DFT results

Formula; Space group; Method; ΔEf [eV atom⁻¹]; experimental value
monoclinic double perovskite CoFeLa2O6; -; DFT-r2SCAN; -2.64; -
F6NaSb; R-3, #148; DFT-r2SCAN; -2.73; F6NaSb (Fm-3m): formation enthalpy = -2060 kJ/mol (298 K)
Ca3La2GeSb3; P63/mcm; DFT-r2SCAN; -1.03; -
LiOH·3H2O; Cm; r2SCAN+rVV10; -1.19; -